Q: What does B3LYP-D4/C-PCM give for the first transition state in the aqueous cleavage of the Ge-O bond of GeH(GeH3)2-OH (a cluster model of germanium) by HF (3 further explicit waters, etchant at 1 mol/L, associative path; at this point: Ge-F forms and 4 H transfers)?
A: The germanium–oxygen separation along the bond to the leaving group is 1.965 Å, the imaginary frequency (absolute value) is 458 cm⁻¹, the Ge···F distance for the bond being formed is 2.236 Å and the angle of the bond being formed to the leaving-group bond is 170 °.